DFT results

Calculations on the point defect Se_Cl (site 1 of 2) in ordered NaCl0.75Br0.25 [Immm, No. 71] (8.33% Se doping, -0.75% biaxial strain in the (100) plane) with r2SCAN+rVV10 yield a total magnetization of the cell of 1 Bohr magnetons and a largest atomic spin magnetic moment of 0.494 Bohr magnetons.
With PBE+D3(BJ), we obtain for the point defect V_Se^× in Se [P3121, No. 152] (cell size N_atoms = 27) (remark: doubtful: the moment doesn't fit the electron count, so bands are partly filled on this k-mesh) a total magnetization of the cell of 0.521 Bohr magnetons and a largest atomic spin magnetic moment of 0.085 Bohr magnetons.